{"formula": "Ni₄Rh", "sg": "I4/m", "xc": "HSE06", "theoretical band gap Eg [eV]": 0.00}